Computed values

rev-vdW-DF2 predicts that CH3CH2OH* on PF3-precovered Ir(111), 2.9 PF3 nm⁻² (1.03 nm² cell) has a d_min(O–Ir), adsorbate O to surface Ir of 2.24 angstrom, a length of the C–H bond in the adsorbed state of 1.10 angstrom, a C-C bond length of the adsorbed species of 1.51 angstrom, a length of the C–O bond in the adsorbed state of 1.46 angstrom and a length of the O–H bond in the adsorbed state of 0.98 angstrom.